Computed values

HSE06-D3(BJ) on r2SCAN+rVV10 geometries run on one H2O molecule on free-standing monolayer h-BN with a ten-atom hole (two fused rings) whose 8 rim atoms each carry one H, the relaxed defect's two sides differ, and one is called the upper (remark: r2SCAN+rVV10 missed its lab check on the few such cases measured; the molecule can also react with the sheet; partly strain, at r2SCAN+rVV10's lattice constant) finished: barrier to pass through the sheet from its physisorption well on the upper side = 0.126 eV